Simulation summary

We ran r2SCAN on Zr in solid solution in Ni2Si [#62] (chemical potentials bounded by the elemental phases or spontaneous vacancy formation, competing compounds not considered) (remark: this method missed its lab check; this route is in doubt) and found that its equilibrium activation energy Q for diffusion via Ni vacancies in the Ni-rich limit, measured from its lowest-energy site is 3.83 eV and its Q (V_Ni mechanism, equilibrium, Si-rich, from the most stable site) is 1.74 eV.
When Re in solid solution in Ni3Si [#221] (chemical potentials bounded by the elemental phases or spontaneous vacancy formation, competing compounds not considered) is calculated with PBEsol on r2SCAN geometries (remark: the same calculation in r2SCAN missed its lab check), the equilibrium activation energy Q for diffusion via Ni vacancies in the Ni-rich limit, measured from its lowest-energy site is 4.06 eV and the Q (V_Ni mechanism, equilibrium, Si-rich, from the most stable site) is 1.98 eV.
We ran RPBE on r2SCAN geometries on Ta in solid solution in Ni2Al3 [#164] (chemical potentials bounded by the elemental phases or spontaneous vacancy formation, competing compounds not considered) (remark: the same calculation in r2SCAN missed its lab check; may not be converged with the cell's size; this route is in doubt) and found that its equilibrium activation energy Q for diffusion via Ni vacancies in the Ni-rich limit, measured from its lowest-energy site is 5.96 eV and its Q (V_Ni mechanism, equilibrium, Al-rich, from the most stable site) is 2.00 eV.
When Cr in solid solution in NiAl [#221] (chemical potentials bounded by the elemental phases or spontaneous vacancy formation, competing compounds not considered) is calculated with optB86b-vdW on r2SCAN geometries (remark: the same calculation in r2SCAN missed its lab check; this route is in doubt), the equilibrium activation energy Q for diffusion via Ni vacancies in the Ni-rich limit, measured from its lowest-energy site is 4.86 eV and the Q (V_Ni mechanism, equilibrium, Al-rich, from the most stable site) is 2.48 eV.